Calculated properties

Formula & Symmetry & System & Functional & Remark & Result \\
\hline
Sr3FeWO7 & I4mm & - & SevenNet-l3i5 (machine-learned potential) & - & softest optical mode frequency at q = 0 (negative if unstable) 59.65 cm-1 \\
germanium(II) selenide & - & 2D slab, uniaxial strain εxx = +4.8%, x ∥ shortest lattice vector & DFT-LDA & without LO-TO splitting & highest phonon wavenumber at q = 0 (without LO–TO splitting) 241 cm-1 \\
TiNbRu4Al2 & P4/mmm & under biaxial strain of +1% in the (001) plane & DFT (PBEsol) & - & volume 14.2 Å3/atom \\
YAl3N4 & Pm & - & DFT (PBE) & - & formation energy from the elements -1.32 eV/atom \\